DFT results

formula; space group; system; functional; remark; equilibrium activation energy for diffusion by the Co vacancy mechanism, relative to its most stable site (Co-rich limit) [eV]; Co-rich equilibrium activation enthalpy of diffusion via V_Si, with its most stable site as the zero of energy [eV]; Si-rich equilibrium activation enthalpy of diffusion via V_Co, with its most stable site as the zero of energy [eV]; equilibrium activation energy for diffusion by the Si vacancy mechanism, relative to its most stable site (Si-rich limit) [eV]
cobalt disilicide; Fm-3m, no. 225; Rh dissolved, Δμi ≤ 0 and vacancy E_f ≥ 0 as the only bounds on the rich limits, no limits from other compounds; RPBE on r²SCAN geometries; "the same calculation in r2SCAN missed its lab check; this route is in doubt"; 4.89; 3.32; 3.01; 5.15